First-principles data

Sc3CuSn3 in C2/m, No. 12
functional: r²SCAN
remark: metallic, and in good metals electrons carry most of the heat
B/G ratio: 2.18
longitudinal elastic wave velocity (vl): 4.62 km/s
transverse acoustic velocity: 2.47 km/s
average speed of sound: 2.75 km/s
Debye characteristic temperature: 294 K
glass limit of κ_lat: 0.68 W m-1 K-1

ZrNi5Sb in P4/mmm
functional: r²SCAN
remark: metallic, and in good metals electrons carry most of the heat
B/G ratio: 3.47
longitudinal elastic wave velocity (vl): 5.05 km/s
transverse acoustic velocity: 2.31 km/s
average speed of sound: 2.60 km/s
Debye characteristic temperature: 320 K
glass limit of κ_lat: 0.92 W m-1 K-1

Sc8PSe4S3 in R-3m, No. 166
functional: r²SCAN
remark: metallic, and in good metals electrons carry most of the heat
B/G ratio: 1.73
longitudinal elastic wave velocity (vl): 6.20 km/s
transverse acoustic velocity: 3.54 km/s
average speed of sound: 3.94 km/s
Debye characteristic temperature: 438 K
glass limit of κ_lat: 1.0 W m-1 K-1

Ge2S3 in Pnma
functional: r2SCAN+rVV10
B/G ratio: 1.61
longitudinal elastic wave velocity (vl): 3.74 km/s
transverse acoustic velocity: 2.18 km/s
average speed of sound: 2.42 km/s
Debye characteristic temperature: 262 K
glass limit of κ_lat: 0.60 W m-1 K-1

Y2AsSe in I41/amd
functional: r²SCAN
remark: metallic, and in good metals electrons carry most of the heat
B/G ratio: 1.53
longitudinal elastic wave velocity (vl): 5.21 km/s
transverse acoustic velocity: 3.08 km/s
average speed of sound: 3.41 km/s
Debye characteristic temperature: 351 K
glass limit of κ_lat: 0.75 W m-1 K-1

Sr8Mn3RuO16 in I4/mmm
functional: r2SCAN+U
remark: metallic, and in good metals electrons carry most of the heat
B/G ratio: 1.74
longitudinal elastic wave velocity (vl): 6.55 km/s
transverse acoustic velocity: 3.74 km/s
average speed of sound: 4.15 km/s
Debye characteristic temperature: 522 K
glass limit of κ_lat: 1.4 W m-1 K-1

nabimusaite (KCa12Si4O18(SO4)2F)
functional: r²SCAN
B/G ratio: 1.88
longitudinal elastic wave velocity (vl): 7.17 km/s
transverse acoustic velocity: 4.00 km/s
average speed of sound: 4.45 km/s
Debye characteristic temperature: 560 K
glass limit of κ_lat: 1.5 W m-1 K-1

AgTeO3 in P21/m, No. 11
functional: r²SCAN
B/G ratio: 2.16
longitudinal elastic wave velocity (vl): 4.40 km/s
transverse acoustic velocity: 2.35 km/s
average speed of sound: 2.63 km/s
Debye characteristic temperature: 326 K
glass limit of κ_lat: 0.88 W m-1 K-1